When Li4ScTeBr5 in C2/m is calculated with HSE, the ΔH_f is -1.61 eV atom⁻¹.
When InBr in Cmcm is calculated with optB86b-vdW, the ΔH_f is -0.70 eV atom⁻¹. Experimentally, it has a formation enthalpy of -173.6 kJ/mol (298 K).
We ran r²SCAN on SrAl2TiO6 in #63 and found that its ΔH_f is -3.28 eV atom⁻¹.
We ran r2SCAN+rVV10 on K2CaSnCl6 in Fm-3m and found that its ΔH_f is -2.04 eV atom⁻¹.
When MgAl2Ge3 in #141 is calculated with r²SCAN, the ΔH_f is 0.19 eV atom⁻¹.
We ran HSE on CaB2C4 in #38 and found that its ΔH_f is -0.28 eV atom⁻¹.
We ran r²SCAN on Li2ZnTi3O8 in #160 and found that its ΔH_f is -2.88 eV atom⁻¹.
When Rb2Bi2Cl5F3 in #38 is calculated with r2SCAN+rVV10, the ΔH_f is -2.08 eV atom⁻¹.